Computed values

At the PET-OMat-S (machine-learned potential) level, GaB4P5 [R3m] (remark: without LO-TO splitting) shows a highest Γ-point phonon frequency of 781 1/cm.
According to DFT (r2SCAN), YFeB2O6 [R-3] (remark: not the ground state; without LO-TO splitting) has a highest Γ-point phonon frequency of 1232 1/cm.
According to EAM (force field), PtAu2Cu [Cmmm] (remark: without LO-TO splitting) has a highest Γ-point phonon frequency of 184 1/cm.
At the SevenNet-0 (machine-learned potential) level, Mg6ZnGa [I4/mmm] (remark: without LO-TO splitting) shows a highest Γ-point phonon frequency of 201 1/cm.